Computed values

| compound | space group | case | functional | remark | result |
|---|---|---|---|---|---|
| Y3N2F3 | No. 166 | neutral nitrogen-site vacancy (V_N) | DFT (r2SCAN) | - | change in net magnetic moment per vacancy 0.00 Bohr magnetons |
| TmLuO2(O2) | P2/m | - | hybrid DFT (HSE06) | 4f levels left out | computed VBM–CBM gap 5.9 eV |
| Cu3Cd2Zn2Al3Te8Se2 | No. 5 | - | DFT (r2SCAN) | - | high-frequency dielectric constant ε_∞ (r2SCAN) 8.01 |
| LiSbTe2 | No. 166 | - | r²SCAN+rVV10 | - | net spin moment 0.0 μB per atom |
| Lu2I2Cl | No. 12 | (60-1) surface | r²SCAN+rVV10 | - | surface energy per unit area 0.2 J m-2 |
| Be4TiN4 | No. 15 | - | DFT (r2SCAN) | - | formation enthalpy -1.2 eV/atom |
| RbHf2Ti2N5 | No. 166 | - | DFT (r2SCAN) | - | mean atomic volume 12 Å³ per atom |
| zinc tantalate | No. 147 | - | DFT (r2SCAN) | - | high-frequency dielectric constant ε_∞ (r2SCAN) 4.70 |